Computed values

| crystal | case | theory | remark | mean energy of the second-lowest majority-spin V d level in the valence band (above the valence band edge) [eV] | bottom of the second-lowest majority-spin V d level in the valence band (above the valence band edge) [eV] | top of the second-lowest majority-spin V d level in the valence band (above the valence band edge) [eV] | filling of the second-lowest majority-spin V d level in the valence band [%] | share on V of the second-lowest majority-spin V d level in the valence band [%] |
|---|---|---|---|---|---|---|---|---|
| V-doped SiGe (F-43m, 7.3×10²⁰ cm⁻³, 3.12% of Ge sites substituted) | chemically ordered alloy, periodic neutral impurities, r2SCAN lattice of the undoped host, spin-orbit coupling neglected | TASK on r2SCAN geometries | not checked against measurements | -0.480 | -0.750 | -0.230 | 100 | 63 |